Q: What does r²SCAN give for La2Pd11Ga3Th4O10 (space group #63)?
A: The magnetic moment is 0.00 μB per atom.

Task: estimate the r2SCAN+U result for FeCrF6 (space group #149).
Answer: volume 11.3 Å³/atom

Q: What does r²SCAN give for Sc3TiN4 (space group #221)?
A: The rigidity modulus is 183 GPa and the E-modulus is 435 GPa.

Q: What does r²SCAN give for NaCl-type zirconium monoarsenide (spin-orbit: if heavy)?
A: The Allen–Dynes logarithmic average frequency is 12.5 meV, the clean-limit London penetration depth (r2SCAN, with any spin-orbit correction) is 45 nm, the r2SCAN superconducting coherence length in the clean limit, including any spin-orbit correction is 72 nm, the relative spread of the superconducting gap over the Fermi surface (r2SCAN, with any SOC correction) is 68 % and the λep⟨(ħω)²⟩ in r²SCAN, including any correction for spin–orbit coupling is 196 meV².

Q: What does AMSET without the carriers' screening of phonons (r2SCAN's bands fitted to HSE06's, with spin-orbit coupling) give for LiMgPdSn-type TiFeCoAl (temperature: 300, bands: hse06, carriers: holes, doping: 19)?
A: The hole mobility at 300 K (AMSET) is 281 cm² V⁻¹ s⁻¹, the hole drift mobility along the second-best axis at T = 300 K from AMSET is 281 cm² V⁻¹ s⁻¹, the polar optical phonon (POP) fraction of intrinsic hole scattering at 300 K is 89 %, the hole POP scattering rate at 300 K (undoped crystal) is 6.9 per ps, the hole mobility at p = 10¹⁹ cm⁻³ and 300 K (AMSET) is 177 cm² V⁻¹ s⁻¹ and the p-type conductivity at p = 10¹⁹ cm⁻³ and 300 K (AMSET) is 284 S/cm.

Task: estimate the r²SCAN result for the Ge3W2O12(01-12) surface (space group #167).
Answer: surface energy σ 0.91 J m-2

Task: estimate the r2SCAN+U result for the ErZr3Ru4(321) surface (space group #229).
Answer: surface energy σ 2.35 J m-2

Q: What does HSE give for NaAgSb2 (space group #20)?
A: The E_f is -0.23 eV per atom.

Task: estimate the r²SCAN result for TbB3O6 (terbium metaborate) (space group #72).
Answer: E_f -2.98 eV per atom

Q: What does r²SCAN give for the (102) surface of Cd2TeS (space group I-42d)?
A: The surface energy σ is 0.34 J m-2.

Q: What does HSE give for dinickel orthosilicate spinel (temperature: 300) (remark: without scattering by spins)?
A: The phonon thermal conductivity in the direction of highest conductivity at 300 K from HSE06 Boltzmann transport calculations is 25.83 W/(m·K), the directionally averaged lattice thermal conductivity κL of the isotopically pure crystal at 300 K from the HSE06 phonon BTE is 26.57 W/(m·K), the 300 K lattice thermal conductivity (LTC) along a from the Peierls–Boltzmann equation using HSE06 is 25.83 W/(m·K), the κ_lat along the b axis at 300 K from the phonon Boltzmann equation in HSE06 is 25.83 W/(m·K) and the HSE06 lattice thermal conductivity κ_lat in the c direction at 300 K from the phonon Boltzmann equation is 25.83 W/(m·K).

Q: What does r2SCAN+U give for MoO3-II (space group P21/m)?
A: The mass per unit volume is 4.61 g/cc and the E_hull (compound itself excluded from the hull) is 29 meV/atom.
As measured, MoO3 (Pnma) has a density of 4.7 g/cm³ (298 K).